{"formula": "monoclinic As3Cd2SbSn2", "sg": "C2", "case": "P-on-As substitution (P(As)) (site 1 of 2), 1 out of 12", "xc": "HSE06", "remark": "doubtful: it includes the strain energy of another functional's geometry", "substitution energy [eV]": 0.1}
{"formula": "rock-salt aluminium nitride", "case": "Pd-on-Al substitution (Pd(Al)), 1 out of 27", "xc": "r2SCAN+rVV10", "substitution energy [eV]": 6.6}
{"formula": "chalcopyrite cadmium tin diarsenide", "sg": "I-42d", "case": "Li-on-Cd substitution (Li(Cd)), 1 out of 8", "xc": "LDA", "remark": "doubtful: it includes the strain energy of another functional's geometry", "substitution energy [eV]": -0.2}
{"formula": "kyanite (Al2SiO5)", "sg": "P-1", "case": "Ru substituting for Al (site 1 of 4), 1 in 8", "xc": "PBEsol", "substitution energy [eV]": 7.0}